DFT results

crystal & case & functional & remark & result \\
\hline
pre-reaction complex of the gas-phase insertion TaBr$_5$ + GeH$_2$ → Ta(GeH$_2$Br)Br$_4$ & spin singlet & ωB97M-V//ωB97X-D3(BJ) & not checked against measurements & relative enthalpy ΔH at 298 K (isolated reactants taken as zero) -115.5 kJ/mol \\
hydroxylated monoclinic-phase HfO$_2$($\bar{1}$11) at 2.3 terminal plus 2.3 bridging OH per nm² & reaction O-H* + TiF4 → O-TiF3* + HF (first ligand exchange), 1.31 nm² supercell & r²SCAN+rVV10 & - & zero-point energy correction to the activation barrier from the adsorbed state -0.09 eV; ZPE(TS) − ZPE(separated reactants) -0.03 eV; ZPE contribution to the adsorption energy of the intact reactant 0.05 eV; zero-point energy correction to the reaction energy (separated reactants to separated products) -0.04 eV \\
bare Ge(100), with buckled dimers (p(2×2)) & C atom (in C9H17N2Zr; bonded to H, 2 C and Zr; one of 5 alike) of the adsorbed product of the step ZrCp(NMe2)3 → Zr(C5H5)(NMe2)2* + NMe2*, coverage 0.78 per nm² & HSE06 ΔSCF on r²SCAN+rVV10 geometries & not checked against measurements; the product may have lower forms; less sure, as electrons probably drifted into a level that the hole pulls down & C 1s ΔBE relative to C bonded to H, 2 C and Zr in gaseous CpZr(NMe2)3 0.09 eV \\
homogeneous gas reaction in which Mo(CH$_2$CHCHCH$_2$)$_2$ oxidatively adds NH$_3$ to afford MoH(CH$_2$CHCHCH$_2$)$_2$(NH$_2$) & - & PW6B95-D3(BJ)//ωB97X-D3(BJ) & the same calculation in ωB97M-V missed its lab check on transition metals' reaction enthalpies & ΔH$_r$(T = 298 K) -96.5 kJ/mol \\
P on Si's site with added H near the interface of nitrided SiO2 on the polar faces of 4H-SiC & nitrided SiO$_2$/4H-SiC interface 1 (Si face, (0001)), 3.3 Å into the 4H-SiC & r2SCAN & one site in one model; the passivant doesn't stay bonded at the defect; this method missed its lab check & relaxed C-H bond length, charge 0 1.153 Å; harmonic C-H bond-stretching frequency, q = 0 2064 cm^-1; anharmonic ν̃(C–H) stretch, charge state 0 1672 cm^-1; harmonic vibrational frequency of the C-D stretch, charge 0 1516 cm^-1; C-D stretch frequency including anharmonicity, defect charge 0 1284 cm^-1 \\
reaction MoH2Cp2* → MoHCp2* + H* on Mo/Si-terminated tetragonal MoSi2(110) & - & RPBE//rev-vdW-DF2 & this method puts whole depositions too far uphill & energy change of the surface reaction, each species adsorbed on its own 0.31 eV \\
α-AlF$_3$(01$\bar{1}$2) plus one AlF$_3$ unit & reaction Al* + F* + NH3(g) → Al(NH2)* + HF(g) at the added Al atom (originally bonded to 5 F), 1.92 nm² surface cell & HSE06-D3(BJ)//r²SCAN+rVV10 & not checked against measurements & ΔE$_{rxn}$ for the ligand-uptake step 0.24 eV \\
reaction in which H$_3$PO$_4$ cleaves the W–N bond of WO$_2$(OH)-NHWO$_2$OH, a model fragment of an oxidised tungsten nitride surface, in an aqueous medium & 3 extra explicit H2O, [etchant] = 1 M, incoming ligand coordinates to the metal first & LC-ωPBE-D3(BJ)/SMD//B3LYP-D4 & this method missed its lab check; the change with temperature is unreliable; the vibrations don't confirm a saddle; the metal has fewer neighbors than in many solids, so may react far more easily than its film; the metal may hold too few waters; ωB97M-V's barriers on metals are below measured ones; forms with a further bridge, which can be much lower, were left out & per-bond log10 TST rate (rate in s⁻¹) for 1 M etchant at T = 80 °C 7.9; per-bond log10 TST rate (rate in s⁻¹) for 1 M etchant at T = 160 °C 9.0 \\
Si-rich a-SiN:H with 13 at.% H (Si$_{52}$N$_{56}$H$_{16}$ model) & reaction Si-Si + NH3 → Si-NH2 + H-Si of one molecule with one Si-Si bond, at one 2.43 Å bond picked for a low transition state, with the attacked Si bonded to 3 N and 1 Si, and the leaving Si to 1 H, 2 N and 1 Si at angles of 106°, 110° and 117° to the bond, in the product & r²SCAN+rVV10 & the glass is a bond-switching model; other bonds change too & atoms-in-molecules (AIM) charge on the Si undergoing attack 3.09 e; q$_{Bader}$(leaving Si) 2.94 e; net atomic charge of the molecule's N from Bader analysis -1.70 e; Bader effective charge of the H atom that undergoes transfer -0.65 e \\
amorphous In-Ga-Zn oxide (In:Ga:Zn = 1:1:4) & Ga atom (bonded to 4 O; 3.63 Å from the defect) at interstitial H (charge -1; as H on metal; nearest metals Zn at 1.8 Å, Ga at 1.8 Å, Zn at 2.2 Å, Zn at 2.5 Å and Zn at 2.7 Å) & r2SCAN & not checked against measurements; a learned potential made the glass; usually not the lowest form at this charge; without the cell's charged background, about 0.2 eV higher per unit of positive charge; with the core hole its sign may differ & Ga 1s XPS binding energy shift (initial-state approximation) referenced to the mean of all Ga sites in the defect-free film -0.10 eV; initial-state Ga 1s core-level shift (CLS) from the same atom's binding energy in the pristine structure 0.03 eV \\
Mo(110)/a-Al$_2$O$_3$/Mo(110) MIM structure with 6.2 added oxygen atoms per nm² & O atom (bonded to 1 B at 1.37 Å and 1 Al at 1.77 Å with an angle of 119°; bonded to the added B; 2.5 Å into the amorphous Al2O3 from the electrode's outer plane) at interstitial B (1.2 Å outside the electrode's outer plane) in a stack & PBEsol ΔSCF on r²SCAN geometries & atoms' shifts narrowly missed their lab check; one small model of the interface; the stack has a lower, rebuilt form; includes a wider rearrangement of the stack; atoms move off their sites; the oxide's binding energies are probably too high & O 1s XPS peak position in binding energy (E$_F$ = 0, calibrated to one measured peak) 531.41 eV \\
SnSSe-on-GaSe heterobilayer in the AbbA CbA stacking, SnSSe planes S-Sn-Se bottom to top & site letters run upward, cations lowercase and anions uppercase, layers constrained to equal in-plane lattice constants & optB86b-vdW & not checked against measurements; sensitive to the choice of valence shells & total energy relative to the AbbA BaC-stacked bilayer -9.28 meV per unit cell; spacing of the atomic planes bounding the van der Waals gap 2.990 Å \\
adsorbed nickel atom on freestanding single-layer WS$_2$ (2H phase) under a biaxial tensile strain of 2% & - & HSE06 & such values missed their lab check & transition level ε(+1/0) measured from the VBM 0.71 eV; transition level ε(+1/0) measured down from the CBM 1.17 eV; ε(+1/0) vs. vacuum -5.32 eV \\
CH$_2$ on PF$_3$-precovered Ru(0001) (2.9 PF$_3$/nm²) & surface cell area 1.02 nm² & rev-vdW-DF2 & - & shortest adsorbate-to-substrate C–Ru bond distance 2.06 Å; shortest adsorbate-to-substrate H–Ru bond distance 1.82 Å; longest C-H bond length in the adsorbate 1.21 Å \\
V_O + N near the interface of a-HfO$_2$ on a-In$_2$O$_3$ & 1.3 Å from interface 1 on the amorphous In$_2$O$_3$ side & r2SCAN & one site in one model; a nearby site is lower; a lower state of another sort isn't counted; a lower structure may be missing; the passivant doesn't stay bonded at the defect; includes a wider rearrangement of the stack; an unsure charge correction; not checked against measurements & ΔE$_{pass}$ relative to N$_2$ molecules, E$_F$ at mid-gap of a-In$_2$O$_3$ (negative = exothermic) 0.18 eV; ΔE$_{pass}$ for NH$_3$ → passivated defect + 3/2 H$_2$, E$_F$ at midgap of a-In$_2$O$_3$ (negative = exothermic) 1.17 eV \\
orthorhombic (Pca2_1) Hf$_{0.5}$Zr$_{0.5}$O$_2$(001) ferroelectric capacitor with Ti-terminated TiN(111) electrodes at zero bias & film 8 cation planes thick, ordered alloy, rock-salt TiN strained in-plane to the film, abrupt one-domain model, polarization measured against cubic fluorite, Ru-for-metal substitution in the electrode's first plane at the top interface, polarization toward the top interface & RPBE on r²SCAN+rVV10 geometries & not checked against measurements & internal electric field along the film normal (positive along the polarization) 8.4 MV/cm \\